First-principles data

r2SCAN+rVV10 predicts that Ga₂S₃ (space group P3̄m1) has a shear modulus of 23 GPa and a Young's modulus of 58 GPa.